First-principles data

amorphous In-Zn mixed oxide with a molar In-to-Zn ratio of 1:3, Zn atom (bonded to 4 O; 3.11 Å from the defect) at an O vacancy (charge 0; the missing O was bonded to 2 In and 2 Zn; nearest metals Zn at 1.8 Å, In at 2.2 Å, In at 2.2 Å, Zn at 2.4 Å and Zn at 3.1 Å) | r2SCAN (remark: not checked against measurements; a learned potential made the glass; it may ionize in a larger cell; with the core hole its sign may differ) | initial-state Zn 1s core-level binding energy shift relative to the Zn average in the defect-free film: 0.48 eV | initial-state zinc 1s core-electron binding energy minus that of the same atom without the defect: 0.13 eV
amorphous In-Zn mixed oxide with a molar In-to-Zn ratio of 1:5, Zn atom (bonded to 5 O; 3.92 Å from the defect) at an O vacancy holding two H (charge 0; as two H on metals; the missing O was bonded to 2 In and 2 Zn; nearest metals Zn at 1.9 Å, In at 2.2 Å, In at 2.5 Å, Zn at 2.7 Å and Zn at 3.6 Å) | r2SCAN (remark: not checked against measurements; a learned potential made the glass; with the core hole its sign may differ) | initial-state Zn 1s core-level binding energy shift relative to the Zn average in the defect-free film: -0.29 eV | initial-state zinc 1s core-electron binding energy minus that of the same atom without the defect: -0.02 eV
amorphous In-Zn oxide (In:Zn = 1:2), Zn atom (bonded to 4 O; 3.62 Å from the defect) at an O vacancy holding one H (charge -1; as H on metal; the missing O was bonded to 2 In and 2 Zn; nearest metals Zn at 1.9 Å, In at 1.9 Å, Zn at 2.4 Å, In at 2.6 Å and Zn at 3.0 Å) | r2SCAN (remark: not checked against measurements; a learned potential made the glass; it may ionize in a larger cell; metals trap two of the electrons, and in HSE06 such forms are almost never as stable as charge +1; without the cell's charged background, about 0.2 eV higher per unit of positive charge; with the core hole its sign may differ) | initial-state Zn 1s core-level binding energy shift relative to the Zn average in the defect-free film: -0.03 eV | initial-state zinc 1s core-electron binding energy minus that of the same atom without the defect: -0.02 eV
amorphous Ga-Zn oxide (Ga:Zn = 1:1), Zn atom (bonded to 4 O; 2.69 Å from the defect) at interstitial H (charge -1; as H on metal; nearest metals Zn at 1.7 Å, Zn at 1.8 Å, Zn at 2.3 Å, Zn at 2.4 Å and Zn at 2.7 Å) | r2SCAN (remark: not checked against measurements; a learned potential made the glass; usually not the lowest form at this charge; includes a lasting rearrangement of the glass; without the cell's charged background, about 0.2 eV higher per unit of positive charge; with the core hole its sign may differ) | initial-state Zn 1s core-level binding energy shift relative to the Zn average in the defect-free film: -0.41 eV | initial-state zinc 1s core-electron binding energy minus that of the same atom without the defect: -0.06 eV
amorphous oxide with a metal composition of In:Ga:Zn = 1:3:2, Zn atom (bonded to 4 O; 3.01 Å from the defect) at interstitial H (charge +1; as a hydroxyl; nearest metals Ga at 2.4 Å, Zn at 2.6 Å, Ga at 2.7 Å, Ga at 2.9 Å and Zn at 3.0 Å) | r2SCAN (remark: not checked against measurements; a learned potential made the glass; without the cell's charged background, about 0.2 eV higher per unit of positive charge; with the core hole its sign may differ) | initial-state Zn 1s core-level binding energy shift relative to the Zn average in the defect-free film: -0.36 eV | initial-state zinc 1s core-electron binding energy minus that of the same atom without the defect: 0.06 eV
amorphous Ga-Zn mixed oxide with a molar Ga-to-Zn ratio of 1:5, Zn atom (bonded to 4 O; 3.89 Å from the defect) at an O vacancy holding one H (charge +1; as H on metal; the missing O was bonded to 1 Ga and 3 Zn; nearest metals Zn at 1.7 Å, Zn at 2.1 Å, Zn at 2.2 Å, Ga at 3.0 Å and Zn at 3.4 Å) | r2SCAN (remark: not checked against measurements; a learned potential made the glass; without the cell's charged background, about 0.2 eV higher per unit of positive charge; with the core hole its sign may differ) | initial-state Zn 1s core-level binding energy shift relative to the Zn average in the defect-free film: 0.17 eV | initial-state zinc 1s core-electron binding energy minus that of the same atom without the defect: -0.14 eV
amorphous In-Zn mixed oxide with a molar In-to-Zn ratio of 1:1, Zn atom (bonded to 3 O and 1 H; to 4 O without the defect; 1.71 Å from the defect) at interstitial H (charge -1; as H on metal; nearest metals Zn at 1.7 Å, Zn at 1.7 Å, Zn at 2.1 Å, In at 3.4 Å and Zn at 3.5 Å) | r2SCAN (remark: not checked against measurements; a learned potential made the glass; usually not the lowest form at this charge; includes a lasting rearrangement of the glass; without the cell's charged background, about 0.2 eV higher per unit of positive charge; with the core hole its sign may differ) | initial-state Zn 1s core-level binding energy shift relative to the Zn average in the defect-free film: 0.88 eV | initial-state zinc 1s core-electron binding energy minus that of the same atom without the defect: 0.48 eV
amorphous Ga-Zn mixed oxide with a molar Ga-to-Zn ratio of 1:2, Zn atom (bonded to 4 O; 3.15 Å from the defect) at an O vacancy (charge +2; the missing O was bonded to 1 Ga and 2 Zn; nearest metals Zn at 2.3 Å, Zn at 2.6 Å, Ga at 2.9 Å, Zn at 3.1 Å and Zn at 3.1 Å) | r2SCAN (remark: not checked against measurements; a learned potential made the glass; without the cell's charged background, about 0.2 eV higher per unit of positive charge; with the core hole its sign may differ) | initial-state Zn 1s core-level binding energy shift relative to the Zn average in the defect-free film: -0.06 eV | initial-state zinc 1s core-electron binding energy minus that of the same atom without the defect: -0.07 eV